Formula, Space group, Case, Functional, Remark, WF [eV]
Fe3Al2B2, Cmmm, "(100) surface, 5.8 Å film", HSE, "doubtful: the cells may differ in a second way, such as a distortion that only some of them made, so their differences needn't come from the stated change", 4.14